DFT results

We ran DFT-PBEsol on trigonal Cd5BeS3Se3 (space group P3m1) and found that its E_f is -0.55 eV per atom.